Simulation summary

DFT-PBEsol gives a neutral In vacancy in InGaNAs (R3m) (28-atom cell) a density of states N(E) averaged over approximately EF ± 0.4 eV of 0.218 states/eV per atom.

DFT-PBEsol gives RbKW2O6 (#225) an atomic volume of 12 Å^3/atom.

RPBE predicts that the (110) surface of IrCoAl2 (Fm-3m) (8.3 Å film) has a density of states N(E) averaged over approximately EF ± 0.2 eV of 0.617 states/eV per atom.

MACE-MPA-0 (machine-learned potential) gives CdSn3O4 (#38) (remark: doubtful: it includes the strain energy of another functional's geometry) an enthalpy of formation of -1.3 eV/atom.

PET-OMAD-S (machine-learned potential) gives a hexagonal lithium peroxide(11-20) slab (4.7 Å thick layer) an E_surf of 1.0 J m⁻².

PBE+D3(BJ) predicts that Zr2Pt3S2Se8 (#164) has a lattice constant a of 3.718 Å and a lattice parameter c of 26.91 Å.

PET-OMAD-S (machine-learned potential) gives PdAuAl4 (#166) (remark: without LO-TO splitting) a highest Γ-point phonon frequency of 282 cm-1.

PBE0 gives Ga4TeSeS2 (#156) (remark: doubtful: it includes the strain energy of another functional's geometry) an excess enthalpy over a mechanical mixture of P-6m2 Ga2SeS and P-6m2 Ga2TeS of 9.438 meV per atom.

rev-vdW-DF2 predicts that GaAl4Sb5 (Imm2) has a calculated lowest direct bandgap of 1.049 eV. Experimentally, Al0.8Ga0.2Sb (alloy, F-43m) has a band gap of 1.49 eV (300 K, cast ingot, p-type 8.6e17 to 2.8e18 cm-3, optical).

DFT-PBEsol predicts that Fe substituting for Mn in MnPtNi6 (Fm-3m) (1 in 4) has a substitution energy of 0.1 eV.

r²SCAN+D3(BJ) predicts that a sheet of zirconium molybdate (#164) (thickness of 2 layers) has a VBM depth below vacuum of 9.2 eV.

PET-OMat-S (machine-learned potential) predicts that In2S2Se (#5) has a Hill shear modulus of 19.07 GPa, a Young's modulus (Voigt–Reuss–Hill average) of 52.08 GPa, a Poisson's ratio (Hill) of 0.365, a longitudinal sound speed in the polycrystalline material of 4.189 km/s, a polycrystalline transverse sound velocity of 1.930 km/s and a θD from elastic constants of 223.9 K.

PBE+D3(BJ) predicts that the V_O^{0} defect (next to 1 Cd and 3 Ga) in MgCdGa4O8 (#216) (vs. pure elements, 28 atoms/cell) (remark: doubtful: it includes the strain energy of another functional's geometry) has an E_f of 3.9 eV.

DFT-r2SCAN gives Mg substituting for Na in NaAlI4 (Pnma) (1 in 4) a lattice constant a of 14.89 Å, a lattice constant b of 8.226 Å, a lattice parameter c of 8.327 Å, a ⟨dNN⟩ (dopant site, 6-fold coordination) of 3.383 Å and a lattice volume change on a per-atom basis of 0.988 %.

DFT-PBEsol predicts that a WCu5(10-10) slab (#182) (11.6 Å thick layer) has an average nearest-neighbour interatomic distance of 2.494 Å, a slab thickness between the outermost nuclei of 10.25 Å and a minimum atomic pair distance r_min of 2.448 Å.

PET-OMat-S (machine-learned potential) gives Ni3In2Bi2 (#12) (remark: without LO-TO splitting) a highest Γ-point phonon frequency of 187 cm-1.